[r2SCAN] HfTi2W3N6 in P3m1, +1% biaxial strain in the (0001) plane: strain normal to the (0001) plane = -0.559 %
[r2SCAN+D3(BJ)] S in P3_221, +0.75% biaxial strain in the (0001) plane: strain normal to the (0001) plane = -0.069 %
[PBEsol] Al2PAs in R3m, +1.5% biaxial strain in the (0001) plane: strain normal to the (0001) plane = -0.804 %
[LDA] hexagonal Pd2Si, -1% biaxial strain in the (0001) plane: strain normal to the (0001) plane = 1.703 %